First-principles data

BEEF-vdW run on Cr2TiW2N5 in P3m1, P3m1 order with 5% unlike pairs (remark: doubtful: it includes the strain energy of another functional's geometry) finished: energy of formation = -0.50 eV/atom
DFT (PBEsol) run on Cu2RhFe in P4/mmm finished: energy of formation = 0.07 eV/atom
RPA@r²SCAN run on BaGe2 in P-3m1 finished: energy of formation = -0.56 eV/atom
hybrid DFT (HSE06) run on AlIn8 in I4/mmm finished: energy of formation = 0.06 eV/atom
DFT (r2SCAN) run on NiGeO3 in R-3, R-3 configuration, 62% heteroatomic pairs (remark: not the ground state) finished: energy of formation = -1.41 eV/atom
r²SCAN+D3(BJ) run on SnWMo2S8 in Amm2 (remark: doubtful: it includes the strain energy of another functional's geometry) finished: energy of formation = -0.60 eV/atom
PET-OMat-S (machine-learned potential) run on PbMgBa in P4/nmm finished: energy of formation = -0.49 eV/atom
DFT (r2SCAN) run on ordered Ge0.5Si0.5O2 in Cc finished: energy of formation = -2.39 eV/atom
DFT (r2SCAN) run on LiNa2SbTe4 in I-4 (remark: doubtful: it relaxed to a cell whose proportions differ from the given one's by over 8%) finished: energy of formation = -0.63 eV/atom
RPA@r²SCAN run on PbZrSe3 in Amm2 finished: energy of formation = -0.93 eV/atom
rev-vdW-DF2 run on RbVOCl4 in C2 finished: energy of formation = -1.78 eV/atom
DFT (PBEsol) run on InAgPdCu in Pmm2 finished: energy of formation = -0.19 eV/atom